Within DFT (PBE), cubic SrTiO3 (+1.5% uniaxial deformation along [001], cell otherwise fixed) is found to have an E_strained − E_unstrained of 2.340 meV atom⁻¹ and a uniaxial stress σ (positive in tension) of 4.327 GPa.

In2Ge2O7 (Fd-3m) (at 6 GPa) was studied in r2SCAN meta-GGA, where its CBM effective mass equals 0.23 m₀.

Experiment gives unstrained InP (zinc-blende, F-43m) a band gap of 1.29 eV. zinc-blende InP (F-43m) (+2.4% uniaxial strain along [001]) was studied in PBE0, where its calculated lowest direct bandgap equals 1.895 eV.

Within DFT (PBEsol), CaZnPt2F12 (P-1) (remark: doubtful) is found to have a directional harmonic mean hole mass ⟨1/mh*⟩⁻¹ of 4.481 m₀.

Within r2SCAN meta-GGA, InGaAl2N4 (P-42m) is found to have an average volume per atom of 11.9 A^3/atom.

Within r2SCAN meta-GGA, Cd5Se2Te3 (Cm) is found to have a CBM effective mass of 0.09 m₀.

Within DFT (PBE), Mn3Al (I4/mmm) ((001) in-plane biaxial strain of +1%) is found to have a N(E) within ~0.2 eV of EF of 0.940 states/eV per atom, a mean Fermi speed of 2.565 10⁵ m/s, a spin polarization ratio near the Fermi energy of -50.59 % and a highest spin moment of any atom of 2.525 Bohr magnetons.

Cd2BiTaO6 (R-3) (-3% biaxial strain parallel to (0001), zero out-of-plane strain) was studied in LAK, where its CBM effective mass equals 0.48 m₀.